a-SiO<sub>2</sub> with an OH site density of 4.1 sites/nm², reaction O-[C3H9Si]* + Mo(NMe2)4 → O-Mo(NMe2)3* + [C3H9Si]NMe2 (Mo(NMe2)4 = tetrakis(dimethylamido)molybdenum) at a full inhibitor layer of (dimethylamino)trimethylsilane (bound by SiMe3(NMe2) + H* → SiC3H9* + C2H7N; 2.8 per nm²), 1.45 nm² surface unit cell by HSE06-D3(BJ)//r2SCAN+rVV10 (remark: not checked against measurements; one patch of a glass that a learned potential made; the slab has a lower form) → transition-state energy (relative to the separated reactants) 2.59 eV, activation barrier (from the adsorbed state) 3.17 eV, reaction energy (from the separated reactants to the separated products) 0.05 eV